| compound | system | functional | theoretical gap of the thin slab with its surface states (before the step) [eV] | theoretical gap of the thin slab with its surface states (at the transition state) [eV] | theoretical gap of the thin slab with its surface states (after the step, with any gaseous product gone) [eV] |
|---|---|---|---|---|---|
| SiO2(101) (α-cristobalite, 4.9 F/nm²) | etch step (*O)SiF3 + CHF3(g) → *OCHF2 + SiF4(g) (CHF3 breaking the last Si-O back bond; once the site has reacted with 2 HF), A_cell = 1.63 nm² | r2SCAN+rVV10 | 6.90 | 2.93 | 6.93 |